Calculated properties

crystal & system & theory & remark & result \\
\hline
bare monoclinic HfO2(001) & ordered monolayer of the carboxylic acid C12H24O2 (R-COOH → RCOO* + H*, R = undecyl, H* on a surface anion) & r2SCAN+rVV10 on rev-vdW-DF2 geometries & not checked against measurements; a small difference, which magnifies errors; at one density or more, includes a rearrangement of the surface & differential reaction energy per molecule from 2.53 to 3.79 molecules/nm² (negative = favorable) -3.3 eV \\
clean Cu(100) & ordered monolayer of the phosphonic acid C4H11O3P (R-PO(OH)2 → RPO3H* + ½ H2, R = butyl) & r2SCAN+rVV10 on rev-vdW-DF2 geometries & not checked against measurements; a small difference, which magnifies errors & differential reaction energy per molecule from 3.94 to 4.51 molecules/nm² (negative = favorable) -3.2 eV \\
clean W(110) & ordered monolayer of the alcohol C18H38O (R-OH → RO* + ½ H2, R = octadecyl) & BEEF-vdW on rev-vdW-DF2 geometries & not checked against measurements; a small difference, which magnifies errors & differential reaction energy per molecule from 3.54 to 4.04 molecules/nm² (negative = favorable) -2.1 eV; differential reaction energy per molecule from 4.04 to 4.72 molecules/nm² (negative = favorable) -2.9 eV \\
clean alpha-Al$_2$O$_3$ (0001) & ordered monolayer of the phosphonic acid C6H7O3P (R-PO(OH)2 → RPO3H* + H*, R = phenyl, H* on a surface anion) & BEEF-vdW on rev-vdW-DF2 geometries & not checked against measurements; a small difference, which magnifies errors; at one density or more, protons moved, so the layer isn't quite the equation's product; at one density or more, includes a rearrangement of the surface & differential reaction energy per molecule from 2.56 to 3.41 molecules/nm² (negative = favorable) -1.7 eV; differential reaction energy per molecule from 3.41 to 5.11 molecules/nm² (negative = favorable) -1.4 eV \\
α-quartz SiO$_2$(0001) slab with a geminal hydroxyl coverage of 9.7 OH/nm² & ordered monolayer of the aminosilane C15H35NOSi (O-H* + R-SiMe2(NMe2) → O-SiMe2R* + HNMe2, R = 11-hydroxyundecyl) & BEEF-vdW on rev-vdW-DF2 geometries & not checked against measurements; a small difference, which magnifies errors & differential reaction energy per molecule from 1.95 to 2.44 molecules/nm² (negative = favorable) -1.1 eV; differential reaction energy per molecule from 2.44 to 3.25 molecules/nm² (negative = favorable) 0.8 eV \\